Computed values

formula, symmetry, case, functional, remark, result
CuAu-I GaAlAs2, -, "Y atom occupying an Al lattice site (YAl), an ordered alloy, in the growth that favours it most, with chemical potentials relative to the elements of -3.64 eV for Y and -1.25 eV for Al", r²SCAN with HSE06 band edges, the defect may not keep this charge in a larger cell; not checked against measurements, energy of formation for net charge -1 with the electron chemical potential at the VBM 4.68 eV
the reaction NH3* → NH2* + H* on Ru(0001) precovered with 2.9 tmm per nm², -, "1.02 nm² cell, tmm: trimethylenemethane", r²SCAN+rVV10//rev-vdW-DF2, the same calculation in rev-vdW-DF2 missed its lab check on clean surfaces' barriers, "transition-state energy relative to the adsorbed reactant 1.12 eV; reverse Ea relative to isolated adsorbed products 1.53 eV; TS energy vs. gas-phase reactant 0.67 eV; transition-state destabilisation relative to the clean surface, both energies referenced to the gas (positive = less stable) 0.74 eV"
"SiH3(NiPr2) adsorbed on TiN(111), with a full layer of O in the places of the next N", -, "coverage 1.08 per nm², reacted: its Si on 1 O, rearranged, and in the adsorbate 1 Si-H bond opened and 1 N-H bond formed", vdW-DF2, not checked against measurements; an idealized termination; other products may be lower, reactive adsorption energy from the gas (negative if exothermic) -1.39 eV
[CH3CH2OH···cyclo-(OSiH2OSiH2OSiH2OSiH2)]‡ transition state on the gas-phase pathway to CH3CH2OSiH2OSiH2OSiH2OSiH2OH, -, singlet path; second reactant: a molecular model of a siloxane ring of four Si; surface modeled: silica, ωB97X-D3(BJ), -, unsigned imaginary frequency νi 786 cm^-1; sum of Hirshfeld charges on the atoms of the first reactant 0.23 e
amorphous In2O3, -, "In atom (bonded to 5 O; 2.59 Å from the defect) at interstitial H (charge +1; as a hydroxyl; nearest metals In at 2.6 Å, In at 2.6 Å, In at 2.6 Å, In at 3.1 Å and In at 3.5 Å)", r²SCAN, "not checked against measurements; a learned potential made the glass; without the cell's charged background, about 0.2 eV higher per unit of positive charge; with the core hole its sign may differ", "ΔEB(In 1s, initial state) with respect to the pristine-film In average 0.12 eV; In 1s binding energy shift without final-state effects, relative to the same atom in the absence of the defect 0.36 eV"
the aqueous cleavage of the Ga-Sb bond of GaCl2(H2O)-SbH2 (a cluster model of GaSb) by HBr, -, "3 further explicit waters, etchant at 1 mol/L, its parts already together, a path on which the metal first binds the new group", ωB97M-V/SMD//B3LYP-D4, this method missed its lab check; a structure keeps a stray imaginary mode; includes the metal's uptake of water; the metal may hold too few waters, ΔE_elec of the reactant complex vs. separated reactants -48.2 kJ/mol
wurtzite GaN, P63mc, "Ir on Ga's site, net spin 0 μB at charge +2 and 1 μB at charge +1", HISS, this method missed its lab check, (2+/+) thermodynamic transition level above the valence band edge 1.56 eV; (2+/+) thermodynamic transition level below the conduction band edge 2.50 eV
elemental silicon, -, interstitial Mn atom (Mn(i)), DD-RSH-CAM, -, dNN(Mn–Si) at q = +2 2.48 Å; dNN(Mn–Si) at q = +1 2.47 Å; dNN(Mn–Si) at q = 0 2.44 Å
Y_Al at the 180° domain wall parallel to (11-20) in hexagonal wurtzite AlN, -, "the armchair inversion boundary, charge 0, one defect per 107 Å² of wall, wall moving held flat", r²SCAN+rVV10, not checked against measurements, "energy barrier for the domain wall to step through the defect in the easier direction 1.841 eV; Eb (wall step through the defect, harder direction) 1.841 eV; maximum cumulative energy rise as the domain wall passes the defect, easier direction 2.156 eV; overall barrier to wall passage through the defect, higher-barrier direction 2.156 eV; pristine-wall migration barrier for the same area of wall 2.042 eV"
"native oxide of Co metal (wurtzite CoO(0001) model, 5.7 bridging OH groups per nm²)", -, "MoCl5 adsorbed on a full inhibitor layer of acetylacetone (enol) (bound by Hacac + OH* → C5H7O2* + H2O; 2.8 per nm²), 1.40 nm² cell, gas at 10 Pa", transition-state theory on optB88-vdW//r²SCAN+rVV10, "not checked against measurements; a surface atom is drawn up, over an unknown barrier; its electronic state is in doubt; this method nearly closes the oxide's gap; with estimated vibrations", "common logarithm of the fraction of sites occupied by the intact molecule at equilibrium at 400 °C, disregarding reactions 0.0"
wurtzite Al0.75Sc0.25N:O with 6.25% anion-site substitution and 2.08% of cation sites vacant for charge compensation, -, "(0001) film at +1% biaxial strain, one quasi-random Al35Sc12N45O3 cell", r²SCAN+rVV10, this method missed its lab check, ε∞ (E ⊥ c) 4.68; εzz^∞ (z ∥ c) 4.84
"tetragonal (P42/nmc) ZrO2:Sc,Cl with Sc at a cation-site fraction of 3.12% and Cl at an anion-site fraction of 1.56%", -, "stress-free, one quasi-random Zr31ScO63Cl cell", r²SCAN, "the same calculation in r2SCAN+rVV10 missed its lab check; the tetragonal cell is distorted, and is tetragonal only on average; functionals disagree widely; the atoms moved further after the cell was relaxed, which leaves some stress", "average clamped static dielectric constant 35.8; lowest principal static dielectric constant at constant strain 18.1; intermediate principal low-frequency dielectric constant at constant strain, ionic plus electronic 44.3; highest principal static relative permittivity at constant strain 45.1"
"hydroxyl-terminated β-Ga2O3(010), 5.8 terminal OH and 5.8 bridging OH per nm²", -, "reaction O-H* + Sn(tBu)(NMe2)3 → O-Sn(tBu)(NMe2)2* + HNMe2 (first ligand exchange), 1.37 nm² cell", r²SCAN+rVV10, -, "ΔE_ZPE of adsorption, prior to reaction 0.04 eV"
the reactant complex of the gas-phase protolysis RhCl3 + N2H4 → Rh(NH2NH)Cl2 + HCl, -, singlet, ωB97X-D3(BJ), -, d(H–Cl) for the bond formed by the reaction 2.64 Å; Mayer bond order of the H–Cl bond formed in the reaction 0.04
clean tungsten (110) surface, -, "reaction HexSH → C6H13S* + H* (by S-H scission; HexSH = hexanethiol), 1.13 nm² cell", RPBE//r²SCAN+rVV10, not checked against measurements, E(adsorbed products) − E(separated reactants) -2.11 eV
amorphous InGaZnO4 (cooled at 270 K/ps), -, "O atom (neighbours Zn at 1.99 Å (which has 3 O), Ga at 1.99 Å (5 O), Ga at 2.05 Å (5 O), In at 2.20 Å (6 O); 2.74 Å from the defect) at an O vacancy (charge 0; the missing O was bonded to 1 Ga and 2 Zn; nearest metals Ga at 1.5 Å, Zn at 1.7 Å, Zn at 1.9 Å, Ga at 2.7 Å and Ga at 2.7 Å)", LAK ΔSCF on r²SCAN geometries, not checked against measurements; a learned potential made the glass; includes a lasting rearrangement of the glass, ΔEB(O 1s) with respect to the pristine-film O average 0.46 eV
"hydroxylated monoclinic HfO2(-111), with 2.3 terminal OH and 2.3 bridging OH per nm²", -, "N atom (bonded to 2 C and Hf, and to Hf of the surface; one of 2 alike) of intact adsorbed Hf(NMe2)4, coverage 0.76 per nm²", r²SCAN+rVV10, "at best metastable, as a reacted form is lower", N-C bond distance 1.48 Å; N-Hf bond distance 2.33 Å; adsorbate–substrate bond distance d(N–Hf) 2.38 Å; perpendicular height above the outermost heavy atom of the adsorbate-free substrate 0.9 Å
monoclinic CuAl, "C2/m, monoclinic", "Co atom occupying an Al lattice site (CoAl), the 2d Al site, cell with β = 125°", r²SCAN + defect scattering theory, not checked against measurements; it's magnetic in only some functionals, "Tr(Δρ0)/(3c) (c → 0) 8.92 μΩ cm per at.%; Δρ0,a/c in the dilute limit 10.7 μΩ cm per at.%; dilute-limit defect resistivity per at.% for current along b 8.09 μΩ cm per at.%; out-of-plane (c-axis) residual resistivity per at.%, dilute limit 6.86 μΩ cm per at.%"
cubic aluminium, "Fm-3m, cubic", "decohesion at a (111) layer of calcium atoms substituting for aluminum, 3.63 Ca per nm² or 1 per 4 primitive cells of the plane, neutral cell, cut between atomic planes 2.30 Å apart, with Ca in the crystal before cleaving", r²SCAN, -, Bader charge on Ca 1.02 e; nearest Ca–Al separation 2.82 Å; expansion perpendicular to the sheet 0.28 Å
bond scission in a free GeCl3(OH) molecule to form GeCl3 and OH, -, -, B2GP-PLYP-D3(BJ)//ωB97X-D3(BJ), not checked against measurements, BDE(0 K) 4.15 eV
Pca2_1 Hf0.5Zr0.5O2 (101) slab in vacuum (4 cation layers), -, "polar axis c, Hf and Zr in alternate planes, 1×2 cell, with 1 × (O²⁻ added on the positive face and O²⁻ taken off on the negative face) per 74 Å² cell", LDA on r²SCAN+rVV10 geometries, not checked against measurements; it may have no barrier to the lower form; only metastable, "E_surf (mean of both faces) 1.9 J/m^2; E_rel (reference: bulk monoclinic P21/c) 1139.2 meV per cation; reaction energy ΔEr for placing charges on the bare slab's two surfaces (per pair, exothermic if negative) -0.075 eV; ΔE_vac (P+ surface minus P− surface) 0.15 eV"
unsupported (01-12) slab of corundum-type α-Al2O3 (space group R-3c) containing 8 cation layers, -, "indexed on a 4.8 × 4.8 × 13.0 Å cell, with 1 HCl taken up on each face per 24 Å² cell", r²SCAN+rVV10, not checked against measurements, "effective coordination number (ECN) in cation layer 1 from the surface, top and bottom averaged 5.1; effective coordination number (ECN) in cation layer 2 from the surface, top and bottom averaged 5.8; effective coordination number (ECN) in cation layer 3 from the surface, top and bottom averaged 5.8; effective coordination number (ECN) in cation layer 4 from the surface, top and bottom averaged 5.8"
hydrolytic cleavage of the silicon–nitrogen bond of the SiCN model compound Si(NH2)3-N(CH3)2 facilitated by aqueous H3PO4, -, "3 further explicit waters, etchant at 1 mol/L, associative path", PBE0-D3(BJ)/SMD//B3LYP-D4, "this method missed its lab check; the change with temperature is unreliable; probably overstates the barrier, as another protonated group would leave first; ωB97M-V's Si-N barriers are far below those from measured etch rates", log10 of the Eyring rate constant per bond (s⁻¹) at 80 °C and 1 M etchant 1.0; log10 of the Eyring rate constant per bond (s⁻¹) at 160 °C and 1 M etchant 3.4
the reaction Si(CH3)(N(C(CH3)(NCH3))(CH3))* → Me-amd* + SiCH3* on Ir(111), -, "Me-amd: N,N'-dimethylacetamidinate", harmonic transition-state theory on rev-vdW-DF2, this method missed its lab check on barriers, log10(kf/s⁻¹) at 200 °C 10.9; log10(kf/s⁻¹) at 300 °C 11.3; log10(kf/s⁻¹) at 400 °C 11.5; base-10 logarithm of the per-site reverse rate constant in s⁻¹ at 300 °C and unit coverages 6.8
the gas-phase reaction BiMe2(NH2) → BiMe2 + NH2, -, -, a collision-limit estimate on ωB97M-V//PBE0-D3(BJ), not checked against measurements, "log10 k∞ (s⁻¹), upper bound, 200 °C -8.0; log10 k∞ (s⁻¹), upper bound, 300 °C -3.6; log10 k∞ (s⁻¹), upper bound, 400 °C -0.5"
an N vacancy near the interface of Si2N2O on Si(001), -, "0.2 Å into the Si from interface 1, total charge +2, reaction: H in the N vacancy → the vacancy + H on a nearby anion", HISS, one path at one site in one model; not checked against measurements, "forward reaction barrier 2.45 eV; reverse barrier 1.95 eV; reaction energy, ΔE 0.50 eV"
SiMe2(NMe2)2 adsorbed on amorphous SiO2 with 4.1 Si-CH3 per nm², -, "coverage 0.69 per nm², intact", r²SCAN+rVV10, "not checked against measurements; one small patch, and a learned potential made the glass", "E_slab+ads − E_slab − E_ads,free -0.63 eV"
"intermediate in the aqueous cleavage of the In-O bond of In(OH)2(H2O)-OGa(OH)2(H2O) (a cluster model of an oxide of In, Ga, Zn or Sn, such as IGZO or ITO) by HF", -, "3 further explicit waters, etchant at 1 mol/L, a path on which the metal first binds the new group; at this point: with the bond whole and a new group other than water on the metal", ωB97M-V/SMD//B3LYP-D4, -, bond order (Wiberg) of the In–O linkage to the departing fragment 0.34; IAO net charge q(In) of the central atom 1.61 e; IAO charge on the leaving O -0.85 e; Wiberg bond order of the new In–F bond 0.44
the first transition state in the aqueous cleavage of the Si-O bond of Si(OH)3-OSi(OH)3 (a cluster model of SiO2) by F⁻, -, "2 further explicit waters, etchant at 1 mol/L, associative path; at this point: Si-F forms", B3LYP-D4/C-PCM, -, Si-O bond distance (bond to the leaving group) 1.648 Å; imag. freq. (abs. value) 140 cm^-1; forming Si–F bond distance 2.061 Å; angle between the forming bond and the leaving-group bond 86 deg
bare Cu(111), -, "reaction RuO4 → RuO3* + O* at a full inhibitor layer of methanesulfonic acid (bound by MeSO3H → CH3SO3* + ½ H2; 5.4 per nm²), less one molecule per cell,, 1.48 nm² cell", r²SCAN+rVV10, "not checked against measurements; the inhibitors move aside, over an unknown barrier; the reference layer relaxed to a lower form", "ETS − E(separated reactants) -1.07 eV; barrier height measured from the adsorbed state 0.96 eV; change in transition-state energy due to the inhibitor (inhibited − uninhibited, most favorable site on each) 1.74 eV; E(adsorbed products) − E(separated reactants) -1.43 eV"
gas-phase reaction AlMeCl2 + HF → AlFCl2 + CH4, -, -, transition-state theory on ωB97M(2)//PBE0-D3(BJ), not checked against measurements; the reactants first form a complex; the barrier from the reactants' complex may be much higher, log10 k_eff (s⁻¹) per molecule at 100 Pa co-reactant pressure and 200 °C 3.9; log10 k_eff (s⁻¹) per molecule at 100 Pa co-reactant pressure and 300 °C 3.7; log10 k_eff (s⁻¹) per molecule at 100 Pa co-reactant pressure and 400 °C 3.6
polar orthorhombic ZrO2 (space group Pca2_1) with 12.5% of the cations replaced by Y and 6.25% by W, -, "stress-free, one quasi-random Zr26Y4W2O64 cell", HSE06, not checked against measurements, theoretical band gap Eg (counting any defect levels) 4.0 eV